When HfTi2Fe3IrRh2Ga3 [Cm] is calculated with DFT-LDA (remark: doubtful: it includes the strain energy of another functional's geometry), the E_f is -0.70 eV per atom.
When Co4ZnGa3 [P4/mmm] is calculated with PET-OMat-S (machine-learned potential), the E_f is -0.22 eV per atom.
We ran DFT-LDA on CaZn₄Si₃ [P4/mmm, No. 123] and found that its E_f is -0.18 eV per atom.
When Ba3SrSn2O8 [Cm] is calculated with SevenNet-l3i5 (machine-learned potential), the E_f is -2.34 eV per atom.
We ran PET-OMat-S (machine-learned potential) on Co2NiCu3 [P3m1] and found that its E_f is 0.08 eV per atom.
We ran MACE-MPA-0 (machine-learned potential) on CsMgBr3 [P63/mmc] and found that its E_f is -1.81 eV per atom.
We ran HSE on Li6TaBiO8 [Fmm2] and found that its E_f is -2.04 eV per atom.
We ran HSE on Mg3RhCu2In3 [P-62m] (remark: doubtful: it includes the strain energy of another functional's geometry) and found that its E_f is -0.24 eV per atom.